First-principles data

Calculations on a neutral H interstitial in 6R-CaSi₂ (24-atom host supercell) with r²SCAN yield a largest displacement of a host atom of 0.175 Å.
With r²SCAN, we obtain for a neutral Sn-on-Bi antisite in Au2In2SnBi in R3m (24-atom cell) a largest displacement of a host atom of 0.145 Å.
With r²SCAN, we obtain for a neutral Hf interstitial in HfNbNiSi2 in C2/m (30-atom cell) a largest displacement of a host atom of 2.022 Å.
With r²SCAN, we obtain for a neutral B interstitial in CrMnRh₆ in P6̄m2 (24-atom host supercell) a largest displacement of a host atom of 0.222 Å.
With r²SCAN, we obtain for a neutral Mg interstitial in Mg3Cd3S4Te2 in Cm (36-atom cell) a largest displacement of a host atom of 3.436 Å.
Calculations on a neutral H interstitial in BaAu₂Ga₂ in I4/mmm (25-atom host supercell) with r²SCAN yield a largest displacement of a host atom of 0.377 Å.
With r²SCAN, we obtain for a neutral native Si interstitial in Mg₂LaSi₂ in P4/mmm (40-atom host supercell) a largest displacement of a host atom of 0.814 Å.
With r²SCAN, we obtain for a neutral O interstitial in NiAg₈ in I4/mmm (27-atom host supercell) a largest displacement of a host atom of 0.315 Å.
With r²SCAN, we obtain for a neutral native vanadium interstitial in VZn₃Ga₃ in R3̄m (28-atom host supercell) a largest displacement of a host atom of 0.045 Å.
With r2SCAN+D3(BJ), we obtain for a neutral F interstitial in La₂H₂Cl₃I in P3m1 (32-atom host supercell) a largest displacement of a host atom of 1.082 Å.
Calculations on a neutral native Hf interstitial in Hf₅Sb₃ in Fmmm (32-atom host supercell) with r²SCAN yield a largest displacement of a host atom of 1.045 Å.
With r²SCAN, we obtain for a neutral native Ir interstitial in Ir₂Al₃ in P3̄m1 (45-atom host supercell) a largest displacement of a host atom of 0.117 Å.
With r²SCAN, we obtain for a neutral native Te interstitial in Y₈ZnTe₄Se₃ in R3̄m (32-atom host supercell) a largest displacement of a host atom of 2.644 Å.
With r²SCAN, we obtain for a neutral native In interstitial in InGa₆AlN₈ in F4̄3m (32-atom host supercell) a largest displacement of a host atom of 1.951 Å.
With r²SCAN, we obtain for a neutral native As interstitial in InGa₄AsSb₄ in Cm (30-atom host supercell) a largest displacement of a host atom of 0.776 Å.
Calculations on a neutral native Zn interstitial in 2H-ZnS (36-atom host supercell) with r²SCAN yield a largest displacement of a host atom of 0.132 Å.
With r²SCAN, we obtain for a neutral F interstitial in WTi₃O₈ in Pmm2 (24-atom host supercell) a largest displacement of a host atom of 0.579 Å.
With r²SCAN, we obtain for a neutral He interstitial in LiBa₃Nb₂O₉ in P3̄m1 (30-atom host supercell) (remark: doubtful: the cells may differ in a second way, such as a distortion that only some of them made, so their differences needn't come from the stated change) a largest displacement of a host atom of 0.693 Å.
With r²SCAN, we obtain for a neutral Au interstitial in MgAu5Bi in P4/mmm (28-atom cell) a largest displacement of a host atom of 0.193 Å.
With r²SCAN, we obtain for a neutral O vacancy (site 3 of 4) in LiFeW₂O₈ in C2/c (48-atom host supercell) (remark: not the ground state) a largest displacement of a host atom of 0.506 Å.
With HSE, we obtain for a neutral native Sr interstitial in Sr₂CaMoN₄ in Pmn2₁ (32-atom host supercell) a largest displacement of a host atom of 1.823 Å.
With r2SCAN+rVV10, we obtain for a neutral native Cl interstitial in WCl₄ in C2/m (40-atom host supercell) a largest displacement of a host atom of 1.302 Å.
Calculations on a neutral Se vacancy (next to 1 In) in YInSe3 in P3m1 (35-atom cell) with r2SCAN+D3(BJ) yield a largest displacement of a host atom of 1.048 Å.
Calculations on a neutral H interstitial in PtPd₃In₄ in R3̄m (32-atom host supercell) with r²SCAN yield a largest displacement of a host atom of 0.109 Å.
Calculations on a neutral vanadium-on-Mo antisite defect (site 1 of 2) in VMo₂CrN₄ in P3m1 (32-atom host supercell) with GGA-PBEsol (remark: doubtful: the cells may differ in a second way, such as a distortion that only some of them made, so their differences needn't come from the stated change) yield a largest displacement of a host atom of 0.089 Å.
With r²SCAN, we obtain for a neutral N interstitial in Zr₆FeGa₂ in P6̄2m (27-atom host supercell) a largest displacement of a host atom of 0.586 Å.
Calculations on a neutral Cu interstitial in Mg₂Sc₃MnS₈ in R3̄m (28-atom host supercell) with r²SCAN yield a largest displacement of a host atom of 0.506 Å.
With r²SCAN, we obtain for a neutral Sn-on-Nb antisite (14-fold site) in Nb6FeSn2 in P31m (27-atom cell) a largest displacement of a host atom of 0.182 Å.
With r²SCAN, we obtain for a neutral H interstitial in HfZrTi₂N₄ in R3̄m (32-atom host supercell) a largest displacement of a host atom of 0.117 Å.
Calculations on a neutral native Al interstitial in Ga₆AlPAs₆ in R3m (42-atom host supercell) with r²SCAN yield a largest displacement of a host atom of 0.351 Å.
Calculations on a neutral native Ga interstitial in InGa₇Se₄S₄ in Pm (32-atom host supercell) with r2SCAN+D3(BJ) yield a largest displacement of a host atom of 0.222 Å.
With r²SCAN, we obtain for a neutral H interstitial in Sr₃BiS₄ in I4/mmm (32-atom host supercell) a largest displacement of a host atom of 0.612 Å.